Computed values

(0001) face of beta-Si<sub>3</sub>N<sub>4</sub> carrying 6.0 NH<sub>2</sub> and 6.0 NH groups per square nanometer, etch step (*N)2(*NH)GeF + H2O(g) → (*N)2GeF(OH)···*NH2 (H2O adding across the Ge-N back bond (to *NH); Ge in place of the reacting Si atom), simulation cell of 1.50 nm² by r2SCAN+rVV10 (remark: not checked against measurements) -> ΔE<sub>ads</sub> prior to reaction (< 0 when bound) -0.49 eV, energy of reaction (infinitely separated reactants to product) 0.11 eV